When the reactant complex of the gas-phase reaction HfCpCl3 + SiF(OH)(OSiH3)2 → Hf(OSiF(OSiH3)2)Cl3 + CpH (singlet; second reactant: a molecular model of a silanol beside a fluoride; surface modeled: silica) is calculated with ωB97X-D3(BJ), the r_H–C (bond formed during the reaction) is 3.41 Å and the H-C Mayer bond order (bond formed by the reaction) is 0.00. We ran ωB97X-D3(BJ) on the product complex of the gas-phase protolysis Mo(CH2CHCH2)Cp(CO)2 + N2H4 → Mo(CH2CHCH2)(NH2NH)(CO)2 + CpH (singlet) and found that its r_H–C (bond formed during the reaction) is 1.11 Å and its H-C Mayer bond order (bond formed by the reaction) is 0.90.